| Formula | Symmetry | System | Functional | Remark | Result |
|---|---|---|---|---|---|
| tetragonal H₄Rb₂Zn | I4/mmm, tetragonal | - | BEEF-vdW | - | conduction-band effective mass 0.38 m_0 |
| rhombohedral GeLiNaO₆Te | R3, rhombohedral | using the NaLiTiTeO₆ cell parameters | DFT-HSE06 | - | average distance from each atom to its closest neighbor 1.957 angstrom; average of the 6 shortest interatomic distances from the Ge site 1.926 angstrom |
| tetragonal Al₃Fe₄Mn | P4/mmm, tetragonal | uniaxial ε_[001] = +2%, ε_⊥ = 0 | DFT-r2SCAN | doubtful: it relaxed to a cell whose proportions differ from the given one's by over 8% | density of electronic states g(E) within roughly 0.2 eV on either side of the Fermi level 0.831 states/eV per atom; spin polarization P close to the Fermi level -43.59 %; maximum local spin moment 3.057 μ_B; orbital magnetic moment of the most magnetic element 0.011 μ_B; strain energy 22.98 meV atom⁻¹; uniaxial stress σ (positive in tension) 2.332 GPa |
| orthorhombic CoNb | Pnma, orthorhombic | - | DFT-PBEsol | - | volume per atom 14 Å3/atom |
| rhombohedral tin sesquiselenide | R-3m, rhombohedral | - | RPA@r2SCAN | - | formation enthalpy -0.4 eV atom⁻¹ |
| tetragonal ordered Ge₀.₅Sn₀.₂₅Si₀.₂₅P | I-4, tetragonal | - | DFT-r2SCAN | - | volume per atom 21 Å3/atom |
| tetragonal Bi₂Na₂O₂SSe | P4mm, tetragonal | - | HSE06+D3 | - | calculated band gap 1.7 eV |
| CdMnSe2 | R3m | - | DFT (LDA) | not the ground state; without LO-TO splitting | highest-frequency Γ mode without LO–TO splitting 226 cm⁻¹ |